Calculated properties

A15 Nb3Si, uniaxial strain ε = +1% along [110]; PBEsol; density of states N(E) averaged over approximately EF ± 0.2 eV: 1.319 states/eV per atom; E(ε) − E(0): 1.093 meV atom⁻¹; uniaxial stress (+ tensile, − compressive): 2.114 GPa
Ir3In2Al (P4/mmm); PBEsol; density of states N(E) averaged over approximately EF ± 0.2 eV: 0.326 states/eV per atom; Hill shear modulus: 85.52 GPa; Hill Young's modulus EH: 226.3 GPa; elastic constant C11: 350.4 GPa; elastic constant C12: 112.0 GPa; elastic constant C13: 179.4 GPa
Mo2Si3C5 (R3m), (0001) plane strained biaxially by -1%; SOGGA; density of states N(E) averaged over approximately EF ± 0.2 eV: 0.357 states/eV per atom; E(ε) − E(0): 3.236 meV atom⁻¹; mean biaxial stress (tension positive): -4.832 GPa
CdAl3N (Pm-3m); PBEsol (remark: doubtful); density of states N(E) averaged over approximately EF ± 0.2 eV: 0.596 states/eV per atom
InRhPdZn (F-43m); SCAN+rVV10; density of states N(E) averaged over approximately EF ± 0.2 eV: 0.463 states/eV per atom; mean Fermi velocity ⟨vF⟩: 5.574 10⁵ m/s
manganese aluminum (P4/mmm), at a pressure of 15 GPa; r2SCAN (remark: doubtful: the cell isn't fully relaxed); density of states N(E) averaged over approximately EF ± 0.2 eV: 0.735 states/eV per atom; mean Fermi velocity ⟨vF⟩: 3.556 10⁵ m/s; spin polarisation near the Fermi level: 5.49 %; largest local magnetic moment (spin contribution): 2.509 μB [expt.: MnAl (τ, P4/mmm) at ambient pressure: ordered moment 1.94 μB (for Mn)]
Ta5Mo (Cmmm); HSE06; density of states N(E) averaged over approximately EF ± 0.2 eV: 0.900 states/eV per atom
Sc3MgGa2 (P4/mmm); GAM; density of states N(E) averaged over approximately EF ± 0.2 eV: 0.637 states/eV per atom
PtRhB2 (I-4m2); r2SCAN; density of states N(E) averaged over approximately EF ± 0.2 eV: 0.444 states/eV per atom; mean Fermi velocity ⟨vF⟩: 5.112 10⁵ m/s
Sn2Se3Te (P3m1); rev-vdW-DF2; density of states N(E) averaged over approximately EF ± 0.2 eV: 0.286 states/eV per atom; Hill shear modulus: 12.14 GPa; Hill Young's modulus EH: 31.98 GPa; elastic constant C11: 71.83 GPa; elastic constant C12: 27.83 GPa; elastic constant C13: 21.15 GPa
TiNbCo6 (P4/mmm); r2SCAN (remark: doubtful); density of states N(E) averaged over approximately EF ± 0.2 eV: 0.740 states/eV per atom; spin polarisation near the Fermi level: -59.67 %; largest local magnetic moment (spin contribution): 1.606 μB
Pd3Si2 (R-3m); LDA; density of states N(E) averaged over approximately EF ± 0.2 eV: 0.481 states/eV per atom
Sc4CSe3 (Cmmm); PBEsol; density of states N(E) averaged over approximately EF ± 0.2 eV: 0.365 states/eV per atom; Hill shear modulus: 67.67 GPa; Hill Young's modulus EH: 166.2 GPa; Poisson's ratio νH in the Hill approximation: 0.228; speed of sound (longitudinal, polycrystalline): 6.206 km/s; vt (polycrystal): 3.683 km/s
Sc3RuCu2 (P4/mmm); HSE06; density of states N(E) averaged over approximately EF ± 0.2 eV: 0.505 states/eV per atom
ScZrNi2 (P4/mmm), fixed ScZrRu2 cell; OFR2; density of states N(E) averaged over approximately EF ± 0.2 eV: 0.920 states/eV per atom; mean Fermi velocity ⟨vF⟩: 3.902 10⁵ m/s
Rh5Al3 (Cmmm); HSE06; density of states N(E) averaged over approximately EF ± 0.2 eV: 0.322 states/eV per atom; Hill shear modulus: 104.9 GPa; Hill Young's modulus EH: 272.6 GPa; Poisson's ratio νH in the Hill approximation: 0.300; speed of sound (longitudinal, polycrystalline): 6.298 km/s; vt (polycrystal): 3.368 km/s
Pd2LiSn (Fm-3m); HSE06; density of states N(E) averaged over approximately EF ± 0.2 eV: 0.318 states/eV per atom; mean Fermi velocity ⟨vF⟩: 10.83 10⁵ m/s
HfZrVN2 (R3m), fixed HfZrNbN2 cell; r2SCAN; density of states N(E) averaged over approximately EF ± 0.2 eV: 0.506 states/eV per atom; Drude plasma energy ħω_p averaged over directions: 4.060 eV; intraband plasma energy for polarisation parallel to the basal plane: 3.362 eV; Drude plasma energy ħω_p along the c axis: 5.182 eV; ρ0λ averaged over transport directions: 13.55 10⁻¹⁶ Ω m²; (ρλ)_ab: 18.06 10⁻¹⁶ Ω m²
Rb2NaCaF6 (Fm-3m), at a pressure of 6 GPa; HSE12s; density of states N(E) averaged over approximately EF ± 0.2 eV: 1.401 states/eV per atom
InAlAsBi (Pmmn), on the lattice of InAlAsSb; PBEsol; density of states N(E) averaged over approximately EF ± 0.2 eV: 0.367 states/eV per atom
Au3In (Pm-3m); vdW-DF; density of states N(E) averaged over approximately EF ± 0.2 eV: 0.350 states/eV per atom; mean Fermi velocity ⟨vF⟩: 11.08 10⁵ m/s
ZnY2Sc (P4/mmm); r2SCAN; density of states N(E) averaged over approximately EF ± 0.2 eV: 1.333 states/eV per atom; mean Fermi velocity ⟨vF⟩: 2.174 10⁵ m/s; Drude plasma energy ħω_p averaged over directions: 2.916 eV; intraband plasma energy for polarisation parallel to the basal plane: 3.066 eV; Drude plasma energy ħω_p along the c axis: 2.590 eV; ρ0λ averaged over transport directions: 16.60 10⁻¹⁶ Ω m²
Pd2AgAs (Fm-3m), fixed Pd2AgSb cell; GAM; density of states N(E) averaged over approximately EF ± 0.2 eV: 0.479 states/eV per atom; mean Fermi velocity ⟨vF⟩: 5.736 10⁵ m/s
Zn7Rh (Fm-3m); PBEsol (remark: doubtful); density of states N(E) averaged over approximately EF ± 0.2 eV: 0.319 states/eV per atom